Calculated properties

DFT (r2SCAN) gives the (100) face of NbSiV2 (space group P42/mmc, No. 131) a surface formation energy of 2.51 J m⁻².